DFT results

| crystal | case | functional | remark | result |
|---|---|---|---|---|
| pristine InP(110) | Sn atom (in C6H18N3Sn; bonded to 3 N) of reacted Sn(NMe2)4 (split into C6H18N3Sn (on In) and C2H6N (on P)), surface concentration Γ = 0.68 nm⁻² | PBEsol ΔSCF on r2SCAN+rVV10 geometries | its lab check passed, but had no case like this; its calibration, in a metal, may not carry over; other products may be lower | binding energy Eb of the tin 3d5/2 level with respect to the vacuum level of the surface without adsorbates (calibrated to one measured line) 490.39 eV |
| amorphous Al2O3 on amorphous InGaZnO4 | added Sn atom (bonded to 5 O at 1.96 to 2.13 Å; 0.5 Å into the amorphous InGaZnO4 from the interface) at Sn on Ga's site with added H (charge +2; 1.1 Å into the amorphous InGaZnO4 from the interface) in a stack | PBEsol ΔSCF on HSE06 geometries | atoms' shifts narrowly missed their lab check; one small model of the interface; includes a wider rearrangement of the stack | Sn 3d5/2 BE vs. amorphous InGaZnO4 VBM (calibrated to one measured line) 485.86 eV |
| amorphous InGaZnO4 with 6.9 OH per nm² | Sn atom (in C2H7OSn; bonded to O and 2 C, and to O of the surface) of the adsorbed product of the step O-SnMe3* + H2O → O-SnMe2(OH)* + CH4 (earlier: SnMe4 binds at O-H and loses Me as CH4), coverage 0.86 per nm² | HSE06 ΔSCF on r2SCAN+rVV10 geometries | its lab check passed, but had no case like this; one small patch, and a learned potential made the glass; the surface is metastable, as it has a lower form; its calibration, in a metal, may not carry over; the product may have lower forms | binding energy Eb of the tin 3d5/2 level with respect to the vacuum level of the surface without adsorbates (calibrated to one measured line) 491.93 eV |
| low-cristobalite SiO2(101) with surface fluorine at an areal density of 4.9 nm⁻² | Sn atom (bonded to 4 N) of intact adsorbed Sn(NMe2)4, surface concentration Γ = 0.61 nm⁻² | HSE06 ΔSCF on r2SCAN+rVV10 geometries | its lab check passed, but had no case like this; its calibration, in a metal, may not carry over | binding energy Eb of the tin 3d5/2 level with respect to the vacuum level of the surface without adsorbates (calibrated to one measured line) 492.82 eV |
| bare Cu(111) | Sn atom (bonded to 4 O, and to Cu of the surface) of intact adsorbed Sn(OMe)4, coverage 1.14 per nm² | PBEsol ΔSCF on r2SCAN+rVV10 geometries | its lab check passed, but had no case like this; partly dissociated, with a bond stretched by over 18%; its calibration, in a metal, may not carry over | EB(Sn 3d5/2) (EF = 0, calibrated to one experimental line) 485.33 eV |